DFT results

With ωB97M-V//ωB97X-D3(BJ), we obtain for gaseous WO2H (name: hydridodioxotungsten) (remark: a ground state's spin is unsure; spin-contaminated) a change in anion energy upon geometry optimization from the neutral structure of -0.31 eV.
Calculations on an O atom (bonded to 1 In and 2 Zn at 1.90 to 2.11 Å) in amorphous indium gallium zinc oxide with an atomic ratio of In:Ga:Zn = 3:1:1 (melt-quench model no. 3, without defects) with HSE06 on r²SCAN geometries (remark: such values missed their lab check; a learned potential made the glass) yield a ¹⁷O quadrupole coupling C_Q (eQV_zz/h) of 3.36 MHz.
Calculations on Mg_Ga-H complex near the a-Al₂O₃/a-InGaZnO₄ interface (in the amorphous InGaZnO₄, 2.3 Å away from interface 1) with r²SCAN (remark: one site in one model; a metastable level in HSE06; includes a wider rearrangement of the stack; the same calculation in HSE06 missed its lab check) yield a thermodynamic transition level ε(+2/+1) relative to the valence band maximum of amorphous InGaZnO₄ of 0.82 eV.
With r²SCAN+rVV10, we obtain for an adsorbed Cu monomer on a pseudomorphic Pt double layer on Ir(111) (remark: not checked against measurements; the added element's arrangement is assumed) a minimum activation energy for surface diffusion by hopping of 0.164 eV.
With r²SCAN, we obtain for polar orthorhombic (Pca21) Hf₀.₅Zr₀.₅O₂ with Lu on 6.25% of the cation sites and Ta on 6.25% of the cation sites (cell and ions relaxed to zero stress, single Hf₁₄Zr₁₄Lu₂Ta₂O₆₄ SQS cell) (remark: not checked against measurements) a bulk modulus K (VRH) of 209 GPa and a VRH shear modulus of 110 GPa.
With optB88-vdW//rev-vdW-DF2, we obtain for the reaction Ti(N(CH3)2)2Cl2* + Al* → Ti(N(CH3)2)2Cl* + AlCl* on Al-terminated γ-TiAl(110) (remark: this method puts whole depositions too far uphill) a reaction energy E_rxn, non-interacting separate adsorbates of -0.58 eV.
Calculations on the gas-phase reaction Ti(iPr)(OMe)3 → Ti(OMe)3 + iPr with a collision-limit estimate on r²SCAN-D4//PBE0-D3(BJ) (remark: not checked against measurements) yield a log10 of the upper limit to the high-pressure-limit rate constant (s⁻¹) at 200 °C of -1.4, a log10 of the upper limit to the high-pressure-limit rate constant (s⁻¹) at 300 °C of 2.6 and a log10 of the upper limit to the high-pressure-limit rate constant (s⁻¹) at 400 °C of 5.4.
Calculations on perovskite CaTiO3 with 1 Al for Ti and 1 interstitial H in 8 formula units (lowest arrangement found, stress-free, space group P1, pseudocubic axes a ≤ b ≤ c, single domain at 0 K and fixed strain) with GGA-PBEsol (remark: the same calculation in r2SCAN+rVV10 missed its lab check; the cell is polar, so this may be a frozen ferroelectric's response; r2SCAN+rVV10 overestimates undoped CaTiO3's permittivity) yield a b-axis relative permittivity between −1 and +1 MV/cm of 122, a field-induced polarization at 1 MV/cm along the b axis, for the stiffer field polarity of 9.47 μC/cm2, an energy stored per unit volume in a 1 MV/cm field along the stiffer of the ±b directions of 3.86 J/cm³, a b-axis polarization induced by a 1 MV/cm field of the softer polarity of 11.98 μC/cm2 and a charged energy density for a b-axis field of 1 MV/cm with the dielectrically softer polarity of 5.43 J/cm³.
Calculations on the etch step (*Si)2(*SiH)SiCl + H2O(g) → (*Si)2SiCl(OH) + *SiH2 (H2O breaking the Si-Si dimer bond) on Si(100)-(2×1), with one H on each dimer atom (1.18 nm² cell) with RPBE//r²SCAN+rVV10 (remark: r2SCAN+rVV10 missed its lab check on barriers) yield an E(TS) − E(adsorbed reactants) of 1.62 eV, a relative TS energy (separated reactants = 0) of 1.69 eV, an activation energy of the reverse reaction of 1.82 eV and an overall energy barrier (largest rise from any state to a later one) of 1.69 eV.
With transition-state theory on r²SCAN+rVV10, we obtain for the reaction MoO2Cl2 → MoO2Cl* + Cl* at a full inhibitor layer of acetylacetone (enol) (bound by Hacac → C5H7O2* + ½ H2; 2.5 per nm²), less one molecule per cell, on bare ruthenium(0001) (surface cell area 1.57 nm², p = 10 Pa) (remark: not checked against measurements; an upper limit; with estimated vibrations) a log10 of the net turnover frequency in s⁻¹ at 250 °C, neglecting competing reactions of 4.2, a log10 of the net turnover frequency in s⁻¹ at 400 °C, neglecting competing reactions of 4.2 and a log10 of the net turnover frequency in s⁻¹ at 550 °C, neglecting competing reactions of 4.1.
With HISS, we obtain for O at an interstitial site in amorphous In-Zn oxide (In:Zn = 1:3 at. ratio) (at a site where it rests at charge 0 as a peroxide ion, with O bonded to Zn at 1.95 Å, In at 2.21 Å, and O bonded to Zn at 1.95 Å, Zn at 2.06 Å, Fermi level at the conduction band minimum, against ½O2) (remark: a learned potential made the glass; not checked against measurements, and a related check on crystals missed; one site in one model; includes a lasting rearrangement of the glass) an E^f (q = -2) of -1.19 eV.
With PBE0-D3(BJ)/SMD//B3LYP-D4, we obtain for the cleavage of the Si-N bond in Si(NHSiH₃)₂(OH)-NHSiH₃ (Si3N4 cluster model) by aqueous HF in the presence of HCl (associative mechanism, 3 additional explicit waters, preformed etchant complex at 1 mol/L) (remark: this method missed its lab check) a Gibbs energy change ΔG for forming the prereaction complex from the separated reactants at 25 °C of -3.9 kJ mol⁻¹, a G(TS1) − ΣG(isolated reactants) at 25 °C (Si–F bond formation and 2 H transfers) of 36.4 kJ mol⁻¹, a relative free energy ΔG of the adduct IM1 at 25 °C (separated reactants taken as zero) of -9.0 kJ mol⁻¹, a Gibbs free energy of the second intermediate (adduct) relative to the separated reactants at 25 °C of -28.6 kJ mol⁻¹, a ΔG(separated reactants → Si-N cleavage TS3) at 25 °C of -21.4 kJ mol⁻¹ and a free energy of the product complex with respect to the isolated reactants at 25 °C of -63.0 kJ mol⁻¹.